DFT results

formula & system & method & remark & C_Q(⁷¹Ga) [MHz] \\
\hline
amorphous InGaZnO$_{4}$ with a low mass density of 5.24 g cm⁻³ & Ga atom (bonded to 4 O at 1.80 to 1.92 Å), quenched sample no. 8, free of defects & HSE06 on r2SCAN geometries & such values missed their lab check; a learned potential made the glass & -19.4 \\